Simulation summary

Formula, System, Method, Remark, Log10 of the uptake rate on Mo(110) over that on SiO2 (150 °C), Log10 of the uptake rate on Mo(110) over that on SiO2 (250 °C)
"bare molybdenum(110) versus amorphous SiO2, OH coverage 4.1 nm⁻²", "initial uptake of triethylaluminium after the inhibitor (dimethylamino)trimethylsilane (100 Pa; a layer with a one-molecule gap in each cell wherever it stays), precursor partial pressure 10 Pa", transition-state theory on rev-vdW-DF2//r2SCAN+rVV10 (no better than guessing on published processes), "this method missed its lab check on sticking probabilities; first steps on ideal surfaces, not a film's selectivity; one patch of a glass that a learned potential made; the slab has a lower form; this approach missed its lab check on selectivity; uptake on Mo(110) may be too high; uptake on SiO2 may be too high", 4.0, 4.5